Relaxed structures from a DFT study of InMe3 adsorbed on bare Ag(111)

They can include metastable forms and reference structures, such as a clean host or a free molecule. Learned potentials proposed many of the starting structures, and made any amorphous part.

A slab (Ag64C3H9In), relaxed in r2SCAN+rVV10 with the first 32 atoms held:
77
Lattice="11.5303 0 0 -5.7651 9.9855 0 0 0 28" pbc="T T F"
Ag 0 1.664 5
Ag 2.883 1.664 5
Ag 5.765 1.664 5
Ag 8.648 1.664 5
Ag -1.441 4.161 5
Ag 1.441 4.161 5
Ag 4.324 4.161 5
Ag 7.206 4.161 5
Ag -2.883 6.657 5
Ag 0 6.657 5
Ag 2.883 6.657 5
Ag 5.765 6.657 5
Ag -4.324 9.153 5
Ag -1.441 9.153 5
Ag 1.441 9.153 5
Ag 4.324 9.153 5
Ag 1.441 0.832 7.354
Ag 4.324 0.832 7.354
Ag 7.206 0.832 7.354
Ag 10.089 0.832 7.354
Ag 0 3.329 7.354
Ag 2.883 3.329 7.354
Ag 5.765 3.329 7.354
Ag 8.648 3.329 7.354
Ag -1.441 5.825 7.354
Ag 1.441 5.825 7.354
Ag 4.324 5.825 7.354
Ag 7.206 5.825 7.354
Ag -2.883 8.321 7.354
Ag 0 8.321 7.354
Ag 2.883 8.321 7.354
Ag 5.765 8.321 7.354
Ag 2.854 0.016 9.692
Ag 5.741 0.017 9.691
Ag 8.623 0.014 9.69
Ag 11.505 0.015 9.69
Ag 1.418 2.509 9.691
Ag 4.298 2.511 9.697
Ag 7.18 2.509 9.691
Ag 10.063 2.514 9.683
Ag -0.027 5.008 9.687
Ag 2.86 5.007 9.693
Ag 5.737 5.009 9.693
Ag 8.622 5.008 9.687
Ag -1.467 7.503 9.687
Ag 1.413 7.502 9.683
Ag 4.298 7.503 9.69
Ag 7.184 7.502 9.683
Ag -0.037 1.679 12.02
Ag 2.849 1.68 12.04
Ag 5.738 1.679 12.038
Ag 8.627 1.68 12.023
Ag -1.471 4.178 12.033
Ag 1.401 4.183 12.024
Ag 4.293 4.179 12.044
Ag 7.188 4.182 12.024
Ag -2.913 6.674 12.034
Ag -0.03 6.673 12.033
Ag 2.851 6.681 12.021
Ag 5.739 6.681 12.023
Ag -4.359 9.162 12.023
Ag -1.469 9.158 12.023
Ag 1.417 9.163 12.023
Ag 4.294 9.17 12.036
In 4.301 2.496 14.566
H 2.469 0.348 14.738
H 6.224 0.433 14.745
H 1.548 1.871 14.748
H 5.108 5.205 14.725
H 7.073 1.997 14.765
H 3.33 5.14 14.772
C 2.465 1.384 15.082
C 6.179 1.465 15.095
C 4.248 4.64 15.086
H 2.464 1.376 16.178
H 6.175 1.452 16.191
H 4.279 4.643 16.182

A slab (Ag64C3H9In), relaxed in r2SCAN+rVV10 with the first 32 atoms held:
77
Lattice="11.5303 0 0 -5.7651 9.9855 0 0 0 28" pbc="T T F"
Ag 0 1.664 5
Ag 2.883 1.664 5
Ag 5.765 1.664 5
Ag 8.648 1.664 5
Ag -1.441 4.161 5
Ag 1.441 4.161 5
Ag 4.324 4.161 5
Ag 7.206 4.161 5
Ag -2.883 6.657 5
Ag 0 6.657 5
Ag 2.883 6.657 5
Ag 5.765 6.657 5
Ag -4.324 9.153 5
Ag -1.441 9.153 5
Ag 1.441 9.153 5
Ag 4.324 9.153 5
Ag 1.441 0.832 7.354
Ag 4.324 0.832 7.354
Ag 7.206 0.832 7.354
Ag 10.089 0.832 7.354
Ag 0 3.329 7.354
Ag 2.883 3.329 7.354
Ag 5.765 3.329 7.354
Ag 8.648 3.329 7.354
Ag -1.441 5.825 7.354
Ag 1.441 5.825 7.354
Ag 4.324 5.825 7.354
Ag 7.206 5.825 7.354
Ag -2.883 8.321 7.354
Ag 0 8.321 7.354
Ag 2.883 8.321 7.354
Ag 5.765 8.321 7.354
Ag 2.861 0.012 9.694
Ag 5.74 0.016 9.692
Ag 8.619 0.015 9.695
Ag 11.505 0.017 9.683
Ag 1.414 2.51 9.683
Ag 4.298 2.512 9.688
Ag 7.182 2.511 9.689
Ag 10.066 2.51 9.682
Ag -0.025 5.011 9.696
Ag 2.857 5.007 9.689
Ag 5.74 5.007 9.69
Ag 8.623 5.007 9.688
Ag -1.467 7.503 9.692
Ag 1.417 7.504 9.691
Ag 4.3 7.505 9.687
Ag 7.181 7.505 9.689
Ag -0.028 1.681 12.031
Ag 2.85 1.688 12.022
Ag 5.734 1.693 12.022
Ag 8.624 1.691 12.024
Ag -1.474 4.171 12.022
Ag 1.417 4.169 12.023
Ag 4.296 4.178 12.035
Ag 7.178 4.178 12.037
Ag -2.921 6.668 12.021
Ag -0.028 6.67 12.041
Ag 2.865 6.67 12.021
Ag 5.737 6.673 12.036
Ag -4.362 9.171 12.024
Ag -1.474 9.173 12.041
Ag 1.417 9.172 12.038
Ag 4.304 9.171 12.02
In -0.024 8.35 14.562
H 3.616 0.224 14.742
H -0.529 5.555 14.685
H 2.653 9.261 14.712
H 7.332 0.685 14.768
H 1.225 5.835 14.785
H -2.83 8.566 14.773
C 0.245 6.219 15.073
C -1.994 9.189 15.096
C 1.696 9.633 15.081
H 0.178 6.205 16.167
H -1.984 9.21 16.192
H 1.725 9.605 16.176

A slab (Ag64C3H9In), relaxed in r2SCAN+rVV10 with the first 32 atoms held:
77
Lattice="11.5303 0 0 -5.7651 9.9855 0 0 0 28" pbc="T T F"
Ag 0 1.664 5
Ag 2.883 1.664 5
Ag 5.765 1.664 5
Ag 8.648 1.664 5
Ag -1.441 4.161 5
Ag 1.441 4.161 5
Ag 4.324 4.161 5
Ag 7.206 4.161 5
Ag -2.883 6.657 5
Ag 0 6.657 5
Ag 2.883 6.657 5
Ag 5.765 6.657 5
Ag -4.324 9.153 5
Ag -1.441 9.153 5
Ag 1.441 9.153 5
Ag 4.324 9.153 5
Ag 1.441 0.832 7.354
Ag 4.324 0.832 7.354
Ag 7.206 0.832 7.354
Ag 10.089 0.832 7.354
Ag 0 3.329 7.354
Ag 2.883 3.329 7.354
Ag 5.765 3.329 7.354
Ag 8.648 3.329 7.354
Ag -1.441 5.825 7.354
Ag 1.441 5.825 7.354
Ag 4.324 5.825 7.354
Ag 7.206 5.825 7.354
Ag -2.883 8.321 7.354
Ag 0 8.321 7.354
Ag 2.883 8.321 7.354
Ag 5.765 8.321 7.354
Ag 2.857 0.018 9.683
Ag 5.742 0.012 9.692
Ag 8.622 0.015 9.697
Ag 11.503 0.013 9.691
Ag 1.416 2.511 9.687
Ag 4.297 2.512 9.687
Ag 7.184 2.511 9.691
Ag 10.061 2.513 9.692
Ag -0.022 5.006 9.683
Ag 2.857 5.008 9.687
Ag 5.737 5.006 9.684
Ag 8.622 5.007 9.69
Ag -1.467 7.504 9.69
Ag 1.413 7.506 9.692
Ag 4.3 7.506 9.691
Ag 7.181 7.503 9.69
Ag -0.018 1.685 12.024
Ag 2.853 1.682 12.033
Ag 5.726 1.688 12.023
Ag 8.617 1.684 12.042
Ag -1.466 4.186 12.024
Ag 1.411 4.178 12.034
Ag 4.294 4.178 12.033
Ag 7.175 4.185 12.02
Ag -2.912 6.674 12.036
Ag -0.034 6.667 12.023
Ag 2.854 6.662 12.024
Ag 5.741 6.667 12.024
Ag -4.345 9.17 12.023
Ag -1.479 9.169 12.021
Ag 1.409 9.17 12.042
Ag 4.297 9.169 12.039
In 8.629 0.013 14.568
H 7.877 2.738 14.735
H 0.862 7.999 14.718
H 5.595 9.288 14.747
H 9.653 2.639 14.756
H 4.621 7.8 14.768
H 0.077 9.595 14.773
C 8.732 2.157 15.085
C 4.665 8.839 15.097
C 0.953 9.023 15.085
H 8.718 2.162 16.181
H 4.674 8.849 16.193
H 0.966 8.987 16.18

The free adsorbate (C3H9In), relaxed in r2SCAN+rVV10:
13
C3H9In
In 0.011 -0.013 -0.024
C 1.89 1.07 -0.026
H 2.02 1.582 0.93
H 1.884 1.834 -0.805
H 2.741 0.409 -0.184
C -0.029 -2.181 -0.082
H 0.932 -2.594 -0.386
H -0.802 -2.534 -0.765
H -0.268 -2.565 0.912
C -1.85 1.097 0.081
H -2.06 1.351 1.123
H -1.782 2.031 -0.478
H -2.688 0.513 -0.298

A slab (Ag64C3H9In), relaxed in rev-vdW-DF2 with the first 32 atoms held:
77
Lattice="11.6167 0 0 -5.8084 10.0604 0 0 0 28.21" pbc="T T F"
Ag 0 1.676 5.037
Ag 2.905 1.676 5.037
Ag 5.808 1.676 5.037
Ag 8.713 1.676 5.037
Ag -1.452 4.192 5.037
Ag 1.452 4.192 5.037
Ag 4.356 4.192 5.037
Ag 7.26 4.192 5.037
Ag -2.905 6.707 5.037
Ag 0 6.707 5.037
Ag 2.905 6.707 5.037
Ag 5.808 6.707 5.037
Ag -4.356 9.222 5.037
Ag -1.452 9.222 5.037
Ag 1.452 9.222 5.037
Ag 4.356 9.222 5.037
Ag 1.452 0.838 7.409
Ag 4.356 0.838 7.409
Ag 7.26 0.838 7.409
Ag 10.165 0.838 7.409
Ag 0 3.354 7.409
Ag 2.905 3.354 7.409
Ag 5.808 3.354 7.409
Ag 8.713 3.354 7.409
Ag -1.452 5.869 7.409
Ag 1.452 5.869 7.409
Ag 4.356 5.869 7.409
Ag 7.26 5.869 7.409
Ag -2.905 8.383 7.409
Ag 0 8.383 7.409
Ag 2.905 8.383 7.409
Ag 5.808 8.383 7.409
Ag 2.88 0.014 9.761
Ag 5.785 0.014 9.76
Ag 8.69 0.013 9.755
Ag 11.591 0.013 9.757
Ag 1.428 2.527 9.759
Ag 4.333 2.529 9.763
Ag 7.237 2.529 9.761
Ag 10.139 2.533 9.768
Ag -0.024 5.044 9.764
Ag 2.881 5.045 9.76
Ag 5.783 5.044 9.76
Ag 8.688 5.044 9.764
Ag -1.476 7.559 9.764
Ag 1.424 7.558 9.768
Ag 4.332 7.561 9.757
Ag 7.241 7.557 9.767
Ag -0.025 1.688 12.114
Ag 2.878 1.693 12.127
Ag 5.782 1.692 12.129
Ag 8.681 1.686 12.115
Ag -1.478 4.209 12.135
Ag 1.432 4.202 12.112
Ag 4.33 4.207 12.127
Ag 7.225 4.205 12.113
Ag -2.931 6.722 12.136
Ag -0.028 6.722 12.135
Ag 2.885 6.723 12.114
Ag 5.776 6.723 12.115
Ag -4.387 9.245 12.114
Ag -1.479 9.247 12.113
Ag 1.428 9.243 12.115
Ag 4.33 9.238 12.124
In -1.488 5.889 14.746
H -0.875 3.116 14.908
H 8.957 3.316 14.941
H 7.424 6.748 14.921
H 0.624 7.792 14.894
H -3.126 8.191 14.948
H 1.325 6.141 14.953
C -1.702 3.743 15.268
C 0.482 6.769 15.266
C -3.235 7.15 15.277
H -1.679 3.747 16.371
H 0.459 6.804 16.369
H -3.239 7.129 16.38

A slab (Ag64C3H9In), relaxed in vdW-DF2 with the first 32 atoms held:
77
Lattice="12.2405 0 0 -6.1203 10.6006 0 0 0 29.7248" pbc="T T F"
Ag 0 1.767 5.308
Ag 3.061 1.767 5.308
Ag 6.12 1.767 5.308
Ag 9.181 1.767 5.308
Ag -1.53 4.417 5.308
Ag 1.53 4.417 5.308
Ag 4.59 4.417 5.308
Ag 7.65 4.417 5.308
Ag -3.061 7.067 5.308
Ag 0 7.067 5.308
Ag 3.061 7.067 5.308
Ag 6.12 7.067 5.308
Ag -4.59 9.717 5.308
Ag -1.53 9.717 5.308
Ag 1.53 9.717 5.308
Ag 4.59 9.717 5.308
Ag 1.53 0.883 7.807
Ag 4.59 0.883 7.807
Ag 7.65 0.883 7.807
Ag 10.71 0.883 7.807
Ag 0 3.534 7.807
Ag 3.061 3.534 7.807
Ag 6.12 3.534 7.807
Ag 9.181 3.534 7.807
Ag -1.53 6.184 7.807
Ag 1.53 6.184 7.807
Ag 4.59 6.184 7.807
Ag 7.65 6.184 7.807
Ag -3.061 8.834 7.807
Ag 0 8.834 7.807
Ag 3.061 8.834 7.807
Ag 6.12 8.834 7.807
Ag 3.051 0.006 10.29
Ag 6.114 0.006 10.29
Ag 9.174 0.003 10.29
Ag 12.231 0.003 10.291
Ag 1.523 2.652 10.29
Ag 4.582 2.655 10.294
Ag 7.642 2.652 10.29
Ag 10.702 2.654 10.295
Ag -0.004 5.303 10.283
Ag 3.055 5.305 10.291
Ag 6.11 5.305 10.29
Ag 9.169 5.303 10.283
Ag -1.538 7.958 10.283
Ag 1.523 7.956 10.295
Ag 4.582 7.957 10.291
Ag 7.644 7.954 10.297
Ag -0.003 1.768 12.799
Ag 3.057 1.768 12.807
Ag 6.118 1.768 12.809
Ag 9.175 1.766 12.799
Ag -1.531 4.427 12.784
Ag 1.533 4.415 12.793
Ag 4.587 4.419 12.807
Ag 7.641 4.416 12.787
Ag -3.047 7.059 12.796
Ag -0.011 7.063 12.786
Ag 3.057 7.069 12.8
Ag 6.114 7.068 12.798
Ag -4.594 9.723 12.798
Ag -1.534 9.726 12.787
Ag 1.528 9.721 12.8
Ag 4.588 9.718 12.807
H -3.656 8.524 15.844
H -1.005 3.658 15.878
H 9.453 3.714 15.891
H 0.964 6.893 15.884
H 7.661 6.999 15.857
H 0.097 8.452 15.893
In -1.819 6.371 16.049
C -1.879 4.138 16.319
C -3.734 7.533 16.29
C 0.136 7.451 16.322
H -1.875 3.952 17.397
H 0.299 7.533 17.4
H -3.894 7.64 17.366

The free adsorbate (C3H9In), relaxed in rev-vdW-DF2:
13
C3H9In
In -0.007 0.007 -0.007
C -2.12 -0.541 -0.054
H -2.293 -1.36 0.66
H -2.408 -0.897 -1.052
H -2.758 0.305 0.231
C 0.663 1.711 1.183
H 0.014 1.864 2.055
H 0.62 2.618 0.562
H 1.699 1.575 1.517
C 1.452 -1.163 -1.136
H 1.915 -1.9 -0.464
H 0.977 -1.702 -1.965
H 2.247 -0.516 -1.529

The free adsorbate (C3H9In), relaxed in vdW-DF2:
13
C3H9In
In -0.009 0.002 -0.002
C -2.176 -0.544 -0.069
H -2.34 -1.41 0.575
H -2.463 -0.811 -1.086
H -2.794 0.281 0.283
C 0.682 1.745 1.218
H 0.021 1.899 2.07
H 0.661 2.639 0.592
H 1.702 1.586 1.566
C 1.487 -1.198 -1.152
H 2.063 -1.808 -0.453
H 0.993 -1.85 -1.87
H 2.174 -0.531 -1.673
